Calculated properties

Q: What does r2SCAN shifted to the HSE06 gap+SOC give for BaPaPO2 (space group P4mm)?
A: The theoretical onset above band gap is 0.55 eV, the onset of direct absorption at 10 per μm is 2.53 eV, the direct absorption at 589 nm is 0.00 per μm and the efficiency of an ideal solar cell 0.5 μm thick by direct absorption is 13.1 %.